Simulation summary

We ran MACE-MPA-0 (machine-learned potential) on ScInGa2Se6 [Imm2, No. 44] and found that its lowest optical phonon frequency at Γ (imaginary shown as negative) is -131.3 1/cm.

We ran PBEsol+SOC on CoPd5 [R32] (-1% biaxial strain in the (0001) plane) and found that its total magnetic moment per atom is 0.63 μB per atom.

When NaGaPH [P6_3mc, No. 186] is calculated with DFT (r2SCAN), the median energy of optical transitions is 5.048 eV.

When K3Mg2F7 [I4/mmm, No. 139] is calculated with DFT (PBEsol), the calculated lowest direct band-gap energy E_dir is 6.932 eV.

We ran SCAN on Sr2LaTaO6 [C2/m, No. 12] and found that its calculated energy band gap is 4.12 eV.

We ran PET-OMat-S (machine-learned potential) on Rh2Pt3Cu2 [R3m, No. 160] and found that its ΔE_f is -0.01 eV per atom.

We ran WC on Pd2InTe [P-6m2] and found that its DOS near E_F (about ±0.2 eV) is 0.517 states/eV per atom and its mean Fermi velocity ⟨v_F⟩ is 5.194 10⁵ m/s.

When Pd3In4 [R-3m, No. 166] is calculated with DFT (r2SCAN), the cell volume per atom is 21.2 Å^3/atom.